Compound	System	Functional	Remark	Bond dissociation energy at 0 K [eV]
gas-phase dissociation Rh(C5Me5)(cod) → Rh(C5Me5) + cod	cod: 1,5-cyclooctadiene	PBE0-D3(BJ)//ωB97X-D3(BJ)	not checked against measurements	3.83
the gas-phase dissociation WFCl4 → WCl4 + F	-	B2GP-PLYP-D3(BJ)//ωB97X-D3(BJ)	not checked against measurements	4.34
vapor-phase elimination of atomic I from HfCl₂I to give HfCl₂	-	r2SCAN-D4//ωB97X-D3(BJ)	not checked against measurements; includes a large, rough spin-orbit shift	3.88
vapor-phase elimination of atomic Cl from ClCN to give CN	parent molecule: cyanogen chloride	CCSD(T)//ωB97X-D3(BJ)	not checked against measurements	4.30
gas-phase dissociation HfF4(SMe2) → HfF3(SMe2) + F	-	B2GP-PLYP-D3(BJ)//ωB97X-D3(BJ)	not checked against measurements	7.03
the gas-phase dissociation HO2 → OH + O	parent molecule: hydroperoxyl radical	ωB97M-V//ωB97X-D3(BJ)	not checked against measurements	2.87
the gas-phase dissociation CH2FCHF → C2H3F + F	parent molecule: 1,2-difluoroethyl radical	PBE0-D3(BJ)//ωB97X-D3(BJ)	not checked against measurements	2.09
the gas-phase dissociation Mg(OH)2 → Mg(OH) + OH	-	r2SCAN-D4//ωB97X-D3(BJ)	not checked against measurements	4.46